DFT results

Task: estimate the HSE12 result for Ca2HfFeO6 (Fm-3m).
Answer: largest spin moment on one atom 1.788 μB